DFT results

r2SCAN meta-GGA run on amorphous InZnO_x (In/Zn = 1/3), O atom (bonded to 1 In and 3 Zn; 2.84 Å from the defect) at an O vacancy (charge 0; the missing O was bonded to 1 In and 3 Zn; nearest metals Zn at 1.7 Å, In at 1.9 Å, Zn at 2.1 Å, Zn at 2.4 Å and Zn at 3.2 Å) (remark: such values missed their lab check; a learned potential made the glass; it may ionize in a larger cell) finished: quadrupole coupling C_Q of ¹⁷O = 2.44 MHz, field-gradient asymmetry η = 0.15
r2SCAN meta-GGA run on amorphous InGaZnO4 of low density (4.75 g/cm³), O atom (bonded to 2 In and 2 Ga at 1.88 to 2.39 Å), defect-free, quenched sample 7 (remark: such values missed their lab check; a learned potential made the glass) finished: quadrupole coupling C_Q of ¹⁷O = 3.58 MHz, field-gradient asymmetry η = 0.05
LAK on r2SCAN geometries run on amorphous InGaO_x (In/Ga = 1/1), O atom (bonded to 2 In and 1 Ga; 2.37 Å from the defect) at interstitial H (charge -1; as H on metal; nearest metals Ga at 1.6 Å, In at 1.9 Å, Ga at 2.7 Å, In at 2.9 Å and Ga at 3.0 Å) (remark: such values missed their lab check; a learned potential made the glass; usually not the lowest form at this charge) finished: quadrupole coupling C_Q of ¹⁷O = 3.24 MHz
LAK on r2SCAN geometries run on amorphous In-Zn oxide (In:Zn = 1:2), O atom (bonded to 3 In and 1 Zn; 3.51 Å from the defect) at interstitial H (charge -1; as a hydroxyl; nearest metals Zn at 2.4 Å, Zn at 2.5 Å, In at 2.6 Å, In at 2.6 Å and In at 2.8 Å) (remark: such values missed their lab check; a learned potential made the glass; it may ionize in a larger cell; metals trap two of the electrons, and in HSE06 such forms are almost never as stable as charge +1; includes a lasting rearrangement of the glass) finished: quadrupole coupling C_Q of ¹⁷O = 2.13 MHz
LAK on r2SCAN geometries run on a-InGaZnO (In:Ga:Zn = 3:1:2), O atom (neighbours Ga at 1.84 Å (which has 5 O), In at 2.07 Å (4 O), In at 2.15 Å (6 O); 3.86 Å from the defect) at interstitial H (charge -1; as H on metal; nearest metals Zn at 1.7 Å, In at 1.9 Å, In at 2.8 Å, Zn at 3.0 Å and Zn at 3.2 Å) (remark: such values missed their lab check; a learned potential made the glass; usually not the lowest form at this charge; includes a lasting rearrangement of the glass) finished: quadrupole coupling C_Q of ¹⁷O = 4.49 MHz, field-gradient asymmetry η = 0.32
r2SCAN meta-GGA run on a-InGaZnO (In:Ga:Zn = 2:1:1), O atom (bonded to 1 Ga and 2 Zn; 3.33 Å from the defect) at an O vacancy holding one H (charge +1; as H on metal; the missing O was bonded to 1 In and 2 Ga; nearest metals In at 1.9 Å, Ga at 2.4 Å, Ga at 2.7 Å, Zn at 3.2 Å and Zn at 3.3 Å) (remark: such values missed their lab check; a learned potential made the glass) finished: quadrupole coupling C_Q of ¹⁷O = 4.50 MHz, field-gradient asymmetry η = 0.34
HSE06 on r2SCAN geometries run on amorphous-phase In2O3, O atom (bonded to 3 In; 3.74 Å from the defect) at interstitial H (charge -1; as a hydroxyl; nearest metals In at 2.4 Å, In at 2.5 Å, In at 2.6 Å, In at 2.8 Å and In at 3.1 Å) (remark: such values missed their lab check; a learned potential made the glass; the structure isn't a minimum in HSE06; metals trap two of the electrons, and in HSE06 such forms are almost never as stable as charge +1; includes a lasting rearrangement of the glass) finished: quadrupole coupling C_Q of ¹⁷O = 3.88 MHz
HSE06 on r2SCAN geometries run on a-InGaZnO (In:Ga:Zn = 2:1:3), O atom (bonded to 1 In, 1 Ga and 2 Zn; 2.82 Å from the defect) at interstitial H (charge +1; as a hydroxyl; nearest metals Zn at 2.5 Å, Zn at 2.5 Å, In at 2.7 Å, Zn at 2.7 Å and In at 3.0 Å) (remark: such values missed their lab check; a learned potential made the glass; the sign means little, as η is near 1) finished: quadrupole coupling C_Q of ¹⁷O = -3.83 MHz
LAK on r2SCAN geometries run on a-InGaZnO (In:Ga:Zn = 2:2:1), O atom (bonded to 1 In, 1 Ga and 1 Zn; 1.79 Å from the defect) at interstitial H (charge -1; as a hydroxyl; nearest metals Zn at 2.4 Å, In at 2.7 Å, In at 2.8 Å, Ga at 2.9 Å and In at 3.1 Å) (remark: such values missed their lab check; a learned potential made the glass; metals trap two of the electrons, and in HSE06 such forms are almost never as stable as charge +1) finished: quadrupole coupling C_Q of ¹⁷O = 3.71 MHz
HSE06 on r2SCAN geometries run on a-InGaZnO (In:Ga:Zn = 1:2:1), O atom (bonded to 2 In and 1 Ga; 3.50 Å from the defect) at interstitial H (charge +1; as a hydroxyl; nearest metals In at 2.7 Å, Ga at 2.9 Å, In at 2.9 Å, Ga at 3.2 Å and Ga at 3.3 Å) (remark: such values missed their lab check; a learned potential made the glass; includes a lasting rearrangement of the glass) finished: quadrupole coupling C_Q of ¹⁷O = -4.43 MHz
LAK on r2SCAN geometries run on amorphous GaZnO_x (Ga/Zn = 1/5), O atom (bonded to 1 Ga and 3 Zn; 3.26 Å from the defect) at interstitial H (charge -1; as H on metal; nearest metals Zn at 1.6 Å, Zn at 1.7 Å, Zn at 3.2 Å, Zn at 3.2 Å and Zn at 3.2 Å) (remark: such values missed their lab check; a learned potential made the glass; usually not the lowest form at this charge) finished: quadrupole coupling C_Q of ¹⁷O = 2.42 MHz
r2SCAN meta-GGA run on a-InGaZnO (In:Ga:Zn = 4:2:3), O atom (bonded to 2 In and 2 Zn at 2.09 to 2.16 Å), pristine, quenched model 3 (remark: such values missed their lab check; a learned potential made the glass; the sign means little, as η is near 1) finished: quadrupole coupling C_Q of ¹⁷O = 1.85 MHz, field-gradient asymmetry η = 1
HSE06 on r2SCAN geometries run on a-InGaZnO (In:Ga:Zn = 1:3:2), O atom (bonded to 2 Ga and 1 Zn at 1.85 to 1.92 Å) (the highest in coupling of 3 such), pristine, quenched model 7 (remark: such values missed their lab check; a learned potential made the glass) finished: quadrupole coupling C_Q of ¹⁷O = 5.89 MHz
LAK on r2SCAN geometries run on a-InGaZnO (In:Ga:Zn = 3:1:1), O atom (bonded to 3 In; 3.46 Å from the defect) at interstitial H (charge +1; as a hydroxyl; nearest metals Zn at 2.5 Å, In at 2.7 Å, Zn at 2.7 Å, In at 2.8 Å and Zn at 2.8 Å) (remark: such values missed their lab check; a learned potential made the glass) finished: quadrupole coupling C_Q of ¹⁷O = 4.22 MHz
HSE06 on r2SCAN geometries run on a-InGaZnO (In:Ga:Zn = 1:1:2), O atom (bonded to 2 In and 2 Zn at 2.05 to 2.35 Å), pristine, quenched model 6 (remark: such values missed their lab check; a learned potential made the glass) finished: quadrupole coupling C_Q of ¹⁷O = -4.19 MHz
HSE06 on r2SCAN geometries run on amorphous In-Ga-Zn oxide (In:Ga:Zn = 1:1:4), O atom (bonded to 1 Ga and 2 Zn; 1.95 Å from the defect) at an O vacancy holding two H (charge +2; as one H on metal and a hydroxyl; the missing O was bonded to 1 In and 3 Zn; nearest metals Zn at 1.9 Å, Zn at 2.0 Å, Zn at 2.4 Å, In at 2.6 Å and Ga at 3.1 Å) (remark: such values missed their lab check; a learned potential made the glass) finished: quadrupole coupling C_Q of ¹⁷O = -3.71 MHz
HSE06 on r2SCAN geometries run on a-InGaZnO (In:Ga:Zn = 5:1:6), O atom (bonded to 1 In, 1 Ga and 2 Zn at 1.83 to 2.34 Å), pristine, quenched model 2 (remark: such values missed their lab check; a learned potential made the glass) finished: quadrupole coupling C_Q of ¹⁷O = -1.90 MHz
r2SCAN with semicore states run on a-InGaZnO (In:Ga:Zn = 2:1:2), O atom (bonded to 2 In, 1 Ga and 1 Zn at 1.86 to 2.38 Å), pristine, quenched model 1 (remark: such values missed their lab check; a learned potential made the glass; the sign means little, as η is near 1) finished: quadrupole coupling C_Q of ¹⁷O = 2.42 MHz
r2SCAN meta-GGA run on a-InGaZnO (In:Ga:Zn = 10:1:1), O atom (bonded to 4 In; to 3 In without the defect; 3.88 Å from the defect) at an O vacancy (charge +2; the missing O was bonded to 4 In; nearest metals In at 2.3 Å, In at 2.4 Å, In at 2.4 Å, In at 2.8 Å and In at 3.4 Å) (remark: such values missed their lab check; a learned potential made the glass) finished: quadrupole coupling C_Q of ¹⁷O = 3.17 MHz, field-gradient asymmetry η = 0.07